Relaxed structures from a DFT study of C on O's site next to N on O's site in HfZrO4 (Pc); polar orthorhombic phase, Hf and Zr in alternate (001) planes, on the O site with 2 Hf and 2 Zr at a mean 2.19 Å and the O site with 2 Hf and 2 Zr at a mean 2.19 Å

They can include metastable forms, forms that only their symmetry keeps from distorting, and reference structures, such as a clean host or a free molecule. Many lattices were held, and may come from another functional. Learned potentials proposed many of the starting structures, and made any amorphous part.

A supercell with the defect (1 C, 24 Hf, 1 N, 94 O and 24 Zr atoms, net moment 1 μB), relaxed in HSE06:
144
Lattice="-5.2731 -10.1022 5.0861 -5.25 5.0511 -10.1482 5.2808 -5.0511 -10.1641" pbc="T T T"
Zr -0.127 -1.182 -17.772
O -1.373 -4.86 -16.577
O -1.391 0.176 -16.479
O -0.689 -2.196 -15.958
Hf -2.426 -6.232 -15.276
Hf 0.213 -3.876 -15.261
Hf -2.419 -1.201 -15.23
O -3.815 -5.296 -13.996
O -1.195 -4.858 -14.005
O -1.142 0.169 -13.956
O -3.726 -0.178 -13.938
O -4.496 -2.987 -13.501
O -4.564 -7.946 -13.408
O -1.947 -7.202 -13.441
O 0.722 -2.866 -13.447
O -1.907 -2.192 -13.421
Zr -2.778 -8.898 -12.691
Zr -5.403 -6.249 -12.684
Zr -0.174 -6.19 -12.69
Zr -2.763 -3.912 -12.72
Zr 2.485 -3.864 -12.695
Zr -0.124 -1.193 -12.683
Zr -2.713 1.191 -12.682
O -4.034 -10.28 -11.406
O -1.415 -9.917 -11.414
O -4.015 -5.235 -11.411
O 1.229 -5.232 -11.409
O -1.4 -4.856 -11.382
O 3.867 -4.844 -11.413
O -3.923 -0.16 -11.37
O -1.356 0.186 -11.397
O -3.396 -2.791 -10.972
O -3.343 -7.897 -10.864
O -5.979 -7.255 -10.867
O -0.72 -7.244 -10.89
O 1.909 -2.857 -10.875
O -0.709 -2.21 -10.858
O -3.303 2.22 -10.874
O -5.957 -2.196 -10.776
Hf -2.447 -11.277 -10.153
Hf -5.014 1.228 -10.199
Hf -5.067 -8.927 -10.14
Hf 0.166 -8.923 -10.137
Hf -2.431 -6.24 -10.125
Hf 2.829 -6.208 -10.142
Hf -5.05 -3.904 -10.116
Hf 0.199 -3.882 -10.116
Hf -2.407 -1.181 -10.136
O -6.468 0.201 -9.083
O -3.808 -10.277 -8.881
O -1.194 -9.926 -8.89
O -3.797 -5.218 -8.882
O 1.449 -5.23 -8.868
O -6.439 -4.869 -8.877
O 4.077 -4.871 -8.891
O -3.822 -0.182 -8.889
O -1.181 0.171 -8.878
O -1.177 -4.873 -8.806
O -7.207 -2.139 -8.384
O -4.552 2.176 -8.368
O -1.93 -12.277 -8.348
O -4.54 -7.918 -8.341
O 0.688 -7.93 -8.33
O -7.162 -7.225 -8.349
O -1.916 -7.237 -8.343
O 3.344 -7.221 -8.347
O -4.525 -2.879 -8.326
O 0.714 -2.871 -8.334
O -1.922 -2.193 -8.329
Zr 2.477 -8.918 -7.668
Zr -5.428 -1.171 -7.687
Zr -0.152 -11.301 -7.628
Zr -2.774 -8.92 -7.596
Zr -5.394 -6.238 -7.593
Zr 2.473 -3.868 -7.575
Zr -8.039 -3.833 -7.617
Zr -0.15 -1.201 -7.579
Zr -2.779 1.173 -7.616
Zr -0.144 -6.256 -7.543
Zr -2.764 -3.878 -7.534
O 1.245 -10.303 -6.378
O -4.041 -0.191 -6.351
O -4.025 -10.28 -6.323
O -1.402 -9.937 -6.341
O -9.305 -5.22 -6.324
O -4.05 -5.215 -6.343
O 1.217 -5.239 -6.293
O -6.677 -4.863 -6.338
O -1.402 0.181 -6.334
O -1.411 -4.88 -6.141
O -6.003 -2.199 -5.868
O -0.718 -12.299 -5.796
O -3.345 -7.895 -5.775
O 1.922 -7.92 -5.837
O -0.723 -7.286 -5.79
O -5.972 -7.238 -5.786
O -8.62 -2.857 -5.79
O 1.896 -2.866 -5.756
O -3.349 2.196 -5.814
O -3.354 -2.856 -5.749
O -0.721 -2.21 -5.75
Hf 0.177 -13.98 -5.074
Hf -2.448 -11.29 -5.063
Hf 0.193 -8.977 -5.112
Hf -5.073 -8.923 -5.056
Hf -7.713 -6.199 -5.065
Hf -5.12 -3.873 -5.113
Hf -2.451 -1.161 -5.063
Hf 0.184 -3.896 -4.952
Hf -2.437 -6.279 -4.939
O -3.832 -10.291 -3.804
O -1.19 -9.959 -3.822
O -9.098 -5.233 -3.8
O -3.897 -5.227 -3.823
O -6.488 -4.85 -3.811
O -3.849 -0.153 -3.82
O -1.195 0.223 -3.819
O -1.941 -12.291 -3.253
O -4.545 -7.912 -3.266
O -1.866 -7.308 -3.251
O -7.193 -7.23 -3.269
O -4.677 -2.8 -3.334
C -1.175 -4.792 -3.215
O 0.738 -2.838 -3.225
O -1.987 -2.052 -3.216
Zr -2.972 -3.735 -2.561
Zr -2.781 -8.945 -2.53
Zr -5.445 -6.234 -2.538
Zr -0.168 -1.155 -2.531
Zr 0.087 -6.402 -2.397
N -1.321 -4.872 -1.793
O -4.082 -5.204 -1.265
O -4.042 -10.29 -1.244
O -1.399 -9.916 -1.249
O -3.356 -7.892 -0.728
O -5.993 -7.243 -0.711
O -0.717 -2.165 -0.703
O -3.37 -2.846 -0.646
Hf -2.456 -6.189 -0.118
Hf -2.452 -11.282 0.017
Hf -5.085 -8.918 0.007
O -3.836 -5.239 1.225
O -3.823 -10.262 1.267
O -4.574 -7.927 1.811
